Calculated properties

Crystal & System & Method & Final-state length of the newly formed Y–F bond [Å] & Final-state length of the newly formed O–H bond [Å] \\
\hline
fluorinated bixbyite Y$_2$O$_3$(111) surface with 3.1 bridging F/nm² & etch step *YF + *O + HF(g) + HF(g) → *YF-F + *O-H + HF(g) (HF splitting its H-F bond over YF and O, with a second HF as the proton's relay), at a site with one Y that starts bonded to O at 2.21, O at 2.27, O at 2.30, O at 2.32, O at 2.34 and F at 2.40 Å, 1.94 nm² cell & r²SCAN+rVV10 & 2.16 & 1.00 \\